Q: What does r2SCAN give for Ti$_{6}$MnGe (R3m)?
A: The largest atomic moment is 1.84 μB, the magnetisation is 0.00 T, the size of the spin polarisation at Fermi level is 0.00 % and the lead of parallel spins over the best other order is -29 meV per magnetic atom.

Q: What does r2SCAN give for the (1 0 0) surface of KNdP$_{4}$O$_{12}$ (P2$_{1}$)?
A: The surface energy is 1.02 J/m2.

Q: What does r2SCAN give for Sr$_{3}$BiO$_{5}$ (Cc)?
A: The energy of formation is -2.39 eV/atom.

Q: What does r2SCAN give for ZnZrO$_{3}$ (P6$_{3}$mc)?
A: The computed band gap is 3.78 eV.

Q: What does GW (G0W0 from HSE06) give for RbKS$_{2}$ (P$\bar{6}$2m)?
A: The computed band gap is 4.26 eV.

Q: What does r2SCAN give for TcAg$_{2}$Zn (P$\bar{3}$m1)?
A: The density is 10.09 g/cm³, the energy above competing phases is 73 meV/atom, the cohesive energy is 3.35 eV/atom and the states at Fermi level is 0.39 per eV per atom.

Task: estimate the G0W0 from r2SCAN (with r2SCAN's spin-orbit coupling added) result for BaCdSnTe$_{4}$ (Ama2).
Answer: computed least direct gap by G0W0 with spin-orbit coupling 1.78 eV and computed excess of the least direct gap over the band gap by G0W0 with spin-orbit coupling 0.24 eV

Q: What does r2SCAN+U give for CoWO3(BO3) (P-3, no. 147)?
A: The volume is 10.2 Å³/atom.

Task: estimate the r2SCAN result for the (3 1 0) surface of CaCo$_{3}$O$_{6}$ (Cmcm).
Answer: work function 5.91 eV

Task: estimate the r2SCAN+U result for Ti$_{2}$Ge$_{2}$O$_{5}$ (Pmma).
Answer: density 4.49 g/cm³, energy above competing phases 80 meV/atom and states at Fermi level 0.03 per eV per atom

Task: estimate the r2SCAN result for V$_{3}$MoAl$_{2}$C$_{2}$ (P6$_{3}$/mmc).
Answer: volume 12.2 Å³/atom

Task: estimate the r2SCAN result for ZnMnO$_{2}$ (P3m1).
Answer: density 5.11 g/cm³, energy above competing phases 21 meV/atom and cohesive energy 4.35 eV/atom